Calculated properties

At the HSE06 ΔSCF level, a Hf atom (bonded to 5 O at 2.02 to 2.11 Å; 3.3 Å from the defect's centre; 3.5 Å into the amorphous HfO2 from the SiO2/HfO2 interface nearest the channel's lower face) at interstitial H (charge +1; 5.2 Å into the amorphous HfO2 from the SiO2/HfO2 interface nearest the channel's lower face) in a stack of HfO2/SiO2 bilayer on (110) silicon (remark: atoms' shifts narrowly missed their lab check; one small model of the interface; includes a wider rearrangement of the stack; a final state kept from drawing electrons into an empty level; the frozen core made Hf's shifts 21% too large in test molecules) shows a Hf 4f binding energy shift relative to the average inside the defect-free amorphous HfO2 of 0.39 eV.